Compound, Space group, System, Functional, Remark, net unpaired spin inside the atomic Voronoi polyhedron [electrons]
α-quartz GeO2, P3121, "Al on Ge's site next to Hf on Ge's site, charge 0, spin 1/2, about C1 symmetry, nucleus: Ge with 4 O at 1.73 to 1.75 Å, 3.62 Å from the atom with the most spin", PBEsol on HSE06 geometries, "HSE06, which gave the structure, may spread the hole too far", -0.002